| Compound | Space group | System | observed | Theory | Remark | Result |
|---|---|---|---|---|---|---|
| TiHfGeSi3 | C2, #5 | (100) face, 8.6-Å-thick slab | - | DFT (PBE) | doubtful | electronic density of states near the Fermi level (within about 0.2 eV) 0.441 states/eV per atom |
| FeB | - | slab cut parallel to the (001) plane, t ≈ 7 Å, outermost B atoms replaced with P | - | DFT (PBE) | - | electronic density of states near the Fermi level (within about 0.2 eV) 0.688 states/eV per atom; spin polarization near the Fermi level -33.31 %; maximum local spin moment 1.533 Bohr magnetons |
| bcc Fe | - | - | ordered moment = 2.2 μB (bcc, for Fe, 0 K, neutron diffraction) | DFT (PBE) | - | electronic density of states near the Fermi level (within about 0.2 eV) 0.957 states/eV per atom; mean Fermi speed 3.896 10⁵ m/s; spin polarization near the Fermi level 46.26 %; maximum local spin moment 2.255 Bohr magnetons |
| AlB2-type VB2 | P6/mmm, #191 | (11-20) face, 7.5-Å-thick slab | - | DFT (PBEsol) | - | electronic density of states near the Fermi level (within about 0.2 eV) 0.356 states/eV per atom |
| ReTaS2Te2 | Imm2, #44 | (110) face, 10.2-Å-thick slab | - | DFT (PBE) | - | electronic density of states near the Fermi level (within about 0.2 eV) 0.464 states/eV per atom |
| WTaN2 | P3m1, #156 | (11-20) face, 6.0-Å-thick slab | - | DFT (PBEsol) | - | electronic density of states near the Fermi level (within about 0.2 eV) 0.358 states/eV per atom |
| ZrMoN2 | P-6m2 | (11-20) surface, 6.0 Å film | - | DFT (PBE) | - | electronic density of states near the Fermi level (within about 0.2 eV) 0.898 states/eV per atom |
| Ge2SiC | P3m1, #156 | (11-20) face, 3.6-Å-thick slab | - | DFT (PBEsol) | - | electronic density of states near the Fermi level (within about 0.2 eV) 0.125 states/eV per atom |
| Cu5W | P6_322, #182 | (10-10) face, 3.9-Å-thick slab | - | r2SCAN meta-GGA | - | electronic density of states near the Fermi level (within about 0.2 eV) 0.500 states/eV per atom |
| CuC2N2S2 | P-1 | sheet, 2 layers | - | DFT (PBEsol) | not the ground state; doubtful: the run may have ended in a false, metastable or unconverged electronic or spin state | electronic density of states near the Fermi level (within about 0.2 eV) 0.477 states/eV per atom; spin polarization near the Fermi level 0.99 %; maximum local spin moment 0.039 Bohr magnetons |
| WMoSi4 | Cmmm | - | - | WC | doubtful | electronic density of states near the Fermi level (within about 0.2 eV) 0.088 states/eV per atom |
| NiCoSi2 | Pmm2, #25 | (110) face, 4.3-Å-thick slab | - | DFT (PBEsol) | - | electronic density of states near the Fermi level (within about 0.2 eV) 0.782 states/eV per atom; maximum local spin moment 0.000 Bohr magnetons |
| bct Sn | I4/mmm, #139 | (110) face, 5.0-Å-thick slab | - | DFT (PBEsol) | - | electronic density of states near the Fermi level (within about 0.2 eV) 0.436 states/eV per atom |
| FeCo | - | slab cut parallel to the (110) plane, approximately 10 Å thick | - | DFT (PBEsol) | - | electronic density of states near the Fermi level (within about 0.2 eV) 0.661 states/eV per atom; spin polarization near the Fermi level -52.08 %; maximum local spin moment 2.847 Bohr magnetons |
| L10 FeNi | P4/mmm, #123 | - | Fe0.5Ni0.5 (alloy, Fm-3m): ordered moment = 2.54 μB (single crystal, for Fe, 300 K, disordered, neutron scattering) | DFT (PBEsol) | - | electronic density of states near the Fermi level (within about 0.2 eV) 0.627 states/eV per atom; mean Fermi speed 4.597 10⁵ m/s; spin polarization near the Fermi level -33.74 %; maximum local spin moment 2.561 Bohr magnetons |
| IrRu | P4/mmm, #123 | (110) face, 7.6-Å-thick slab | - | DFT (PBE) | - | electronic density of states near the Fermi level (within about 0.2 eV) 1.147 states/eV per atom |